Calculated properties

amorphous SiO2 surface with an OH density of 4.1 nm⁻², reaction O-H* + HfCpCl3 → O-Hf(C5H5)Cl2* + HCl (HfCpCl3 = trichloro(cyclopentadienyl)hafnium) at a full inhibitor layer of (dimethylamino)trimethylsilane (bound by SiMe3(NMe2) + H* → SiC3H9* + C2H7N; 2.8 per nm²), less one molecule per cell,, 1.45 nm² supercell, gas pressure 10 Pa
functional: transition-state theory on rev-vdW-DF2//r2SCAN+rVV10
remark: not checked against measurements; one patch of a glass that a learned potential made; the slab has a lower form; with estimated vibrations
log10 of the site-normalized net reaction rate in s⁻¹ at 150 °C, with competing channels neglected: -3.1
log10 of the site-normalized net reaction rate in s⁻¹ at 250 °C, with competing channels neglected: -2.9
log10 of the site-normalized net reaction rate in s⁻¹ at 350 °C, with competing channels neglected: -2.7

bare W(110), reaction [C3H8N]* + Hf(NMe2)4 → NMe2* + [C3H8N]Hf(NMe2)3* (Hf(NMe2)4 = tetrakis(dimethylamido)hafnium) at a full inhibitor layer of trimethylamine (bound by NMe3 → C3H8N* + ½ H2; 3.4 per nm²), 1.48 nm² cell, gas at 10 Pa
functional: transition-state theory on rev-vdW-DF2//r2SCAN+rVV10
remark: not checked against measurements; a structure isn't fully relaxed; from a constrained structure, not a true saddle; the final products' energy is unknown; with estimated vibrations
log10 of the site-normalized net reaction rate in s⁻¹ at 150 °C, with competing channels neglected: -30.8
log10 of the site-normalized net reaction rate in s⁻¹ at 250 °C, with competing channels neglected: -26.3
log10 of the site-normalized net reaction rate in s⁻¹ at 350 °C, with competing channels neglected: -23.1